Simulation summary

compound, symmetry, functional, result
Na2UO4 (sodium uranium oxide), Cmmm, DFT-r2SCAN, main component V_zz of the EFG tensor at Na -0.75 ×10²¹ V/m²; Na-site field-gradient asymmetry parameter 0.98; Na quadrupolar coupling magnitude 1.88 MHz; maximum sodium nuclear quadrupole resonance (NQR) frequency 1.08 MHz; main component V_zz of the EFG tensor at U -85.4 ×10²¹ V/m²; U-site field-gradient asymmetry parameter 0.15
BiCu2AlSe4, I-42m, r2SCAN+rVV10, density of states effective mass for electrons 0.77 m_e; N_c at 300 K 1.7e+19 cm^-3; energy distance from the lowest conduction band to the next 0.82 eV; effective mass of a hole (m*_h) 0.72 m_e; hole density-of-states effective mass 2.1 m_e; N_v at 300 K 7.4e+19 cm^-3
Sr2ErRuO6, P21/c, DFT-r2SCAN, μ_net without 4f moments 0.00 μB per formula unit
La2NiAs2 (lanthanum nickel arsenide), P6_3/mmc, DFT-r2SCAN, "optical dielectric constant (real part, 633 nm) 9.0; optical dielectric constant (imaginary part, 633 nm) 18"
CaY, P-3m1, DFT-r2SCAN, resistivity–mean free path product along the worst axis 46.3 ×10⁻¹⁶ Ω m²; degree of spin polarization of the current -16 %
KNaNbF6, C2/c, r2SCAN shifted to the HSE06 gap, long-wavelength refractive index 1.42; electronic contribution to the dielectric constant 2.01; index of refraction at 589 nm 1.43; zero-frequency electronic birefringence Δn(0) 0.015; 589 nm birefringence 0.020; direct absorption onset at α = 1 μm⁻¹ 2.43 eV
Li2YInS4 (lithium yttrium indium sulfide), P2/m, DFT-r2SCAN, energy separation between the two highest valence bands 0.01 eV
CuCrTiS4 (copper chromium titanium sulfide), Cm, DFT-r2SCAN, formation energy -1.07 eV/atom
Ca2Fe2C3 (calcium iron carbide), C2/m, DFT-r2SCAN, reflectance at 450 nm 43 %; reflectance at 550 nm 41 %; reflectance at 633 nm 44 %; reflectance at 650 nm 43 %
Li7AsN4, P4_2/nmc, DFT-r2SCAN, E above hull 0.0 meV atom⁻¹; cohesive energy (E_coh) 3.36 eV/atom; theoretical density 2.75 g/cm^3
Mg3WN4 (magnesium tungsten nitride), Pmn2_1, DFT-r2SCAN, CBM effective mass 3.70 m_e
Rb2BaZn2S4 (rubidium barium zinc sulfide), C2/m, r2SCAN+rVV10, computed smallest valence-to-conduction band separation at the same k-point 2.42 eV